DFT results

| Formula | Space group | System | Functional | Remark | Heat of formation [eV/atom] | experiment |
|---|---|---|---|---|---|---|
| MgCdS2 | I-42d | - | SOGGA | - | -0.96 | - |
| Ba2H2O2BrCl | P3m1 | 1 + 1 superlattice | PBEsol+D3(BJ) | - | -2.34 | - |
| MoN$_2$Nb | P6$_3$/mmc | - | DFT-HSE06 | doubtful: it includes the strain energy of another functional's geometry | -0.86 | - |
| C$_2$W | R$\bar{3}$m | - | vdW-DF3-opt1 | doubtful: it includes the strain energy of another functional's geometry | 0.98 | - |
| silver indium telluride | Pmn2$_1$ | - | PET-OMat-S (machine-learned potential) | - | -0.26 | AgInTe2 (I-42d): formation enthalpy -123 kJ/mol |
| CGaTi$_2$ MAX phase | - | - | DFT-r2SCAN | - | -0.88 | - |
| triiron silicide | Pm$\bar{3}$n | - | DFT-r2SCAN | doubtful | -0.22 | Fe3Si (Fm-3m): formation enthalpy -93.8 kJ/mol (298 K) |
| Cr$_3$Sn$_2$V$_3$ | R32 | 1/1 SL | DFT-r2SCAN | - | 0.13 | - |
| CGdRh$_3$ | Pm$\bar{3}$m | - | PET-OMat-S (machine-learned potential) | - | -0.49 | - |
| PbPd$_6$Sn | R$\bar{3}$m | 2/2 SL | PET-MAD-S 1.6 (machine-learned potential) | - | -0.41 | - |
| PdPtSb$_2$Yb$_2$ | Pmn2$_1$ | 2/2 SL | optB88-vdW | doubtful: it includes the strain energy of another functional's geometry | -0.96 | - |
| ScNbN2 | R3m | - | WC | doubtful: it includes the strain energy of another functional's geometry | -1.97 | - |
| Ca2Mg2TaNbN6 | P1 | 2 + 2 superlattice | PET-MAD-S 1.6 (machine-learned potential) | - | -1.32 | - |
| B$_3$Nb$_2$ | Cmcm | - | PET-OMat-S (machine-learned potential) | - | -0.74 | - |
| AlAsCsH | P3m1 | - | TPSS | - | -0.47 | - |
| HfZrB4 | P6/mmm | 2 + 2 superlattice | DFT-HSE06 | - | -1.10 | - |
| NiPt$_2$Ta | I4/mmm | - | SevenNet-0 (machine-learned potential) | - | -0.64 | - |
| Al$_4$PtRh$_2$ | R$\bar{3}$m | - | MS2 | doubtful: it includes the strain energy of another functional's geometry | -0.92 | - |
| SrCaPd2Ga | P2 | 2 + 2 superlattice | DFT-r2SCAN | - | -0.74 | - |
| ordered GeAs$_{0.5}$P$_{0.5}$ | Aem2 | 2/2 SL | DFT-HSE06 | doubtful: it includes the strain energy of another functional's geometry | 0.10 | - |
| B$_2$TiV | Pmc2$_1$ | 2/2 SL | PET-MAD-S 1.6 (machine-learned potential) | - | -0.91 | - |
| CoCrGa | I4mm | - | DFT-PBEsol | - | -0.10 | - |
| IrPbSn | P4/mmm | 2/2 SL | PET-OMAD-S (machine-learned potential) | - | -0.06 | - |
| BaZnO2 | R-3m | - | mBEEF | doubtful: it includes the strain energy of another functional's geometry | -2.19 | - |